Simulation summary

PET-MAD-S 1.6 (machine-learned potential) gives orthorhombic ScNb2In3 [Cmmm] a formation energy per atom of -0.19 eV atom⁻¹.

optB88-vdW predicts that monoclinic C3H5AuClN [P2_1/m] (remark: doubtful: it includes the strain energy of another functional's geometry) has a formation energy per atom of -0.13 eV atom⁻¹.

SG4 predicts that monoclinic Au6In2Sb [C2/m] (remark: doubtful: it includes the strain energy of another functional's geometry) has a formation energy per atom of -0.08 eV atom⁻¹.

r²SCAN+rVV10 predicts that tetragonal La2RhIn8 [P4/mmm] (remark: doubtful: it includes the strain energy of another functional's geometry) has a formation energy per atom of -0.59 eV atom⁻¹.

DFT-PBEsol gives cubic Cu6PbWS8 [F-43m] a formation energy per atom of -0.37 eV atom⁻¹.

DFT (LDA) gives monoclinic RbReO3Cl [P2_1/m] (remark: doubtful: it includes the strain energy of another functional's geometry) a formation energy per atom of -1.66 eV atom⁻¹.

optB88-vdW gives cubic Ti3GeO [Pm-3m] (remark: doubtful: it includes the strain energy of another functional's geometry) a formation energy per atom of -1.35 eV atom⁻¹.

r²SCAN+D3(BJ) gives trigonal SnCl2O3S2 [P3_121] a formation energy per atom of -0.88 eV atom⁻¹.

DFT (r2SCAN) predicts that rhombohedral B5P2AsSb2 [R3m] has a formation energy per atom of 0.05 eV atom⁻¹.

RPA@r²SCAN gives orthorhombic CdCu2O3 [Cmmm] (remark: doubtful: it includes the strain energy of another functional's geometry) a formation energy per atom of -0.74 eV atom⁻¹.

mBEEF gives orthorhombic CuHg2GaSe4 [Ama2] (remark: doubtful: it includes the strain energy of another functional's geometry) a formation energy per atom of -0.34 eV atom⁻¹.

HSE06+D3(BJ) predicts that trigonal TaWMo2S8 [P3m1] has a formation energy per atom of -1.10 eV atom⁻¹.

PET-OMat-S (machine-learned potential) predicts that trigonal B4NP2Sb [P3m1] has a formation energy per atom of 0.16 eV atom⁻¹.

MACE-MPA-0 (machine-learned potential) gives trigonal Sn2ZrSe5Te [P3m1] (remark: doubtful: it includes the strain energy of another functional's geometry) a formation energy per atom of -0.63 eV atom⁻¹.

DFT (LDA) gives monoclinic SnZnSeTe [P2_1/m] (remark: doubtful: it includes the strain energy of another functional's geometry) a formation energy per atom of -0.28 eV atom⁻¹.

DFT-PBEsol predicts that tetragonal Ba2PtO2F2 [I4/mmm] has a formation energy per atom of -2.51 eV atom⁻¹.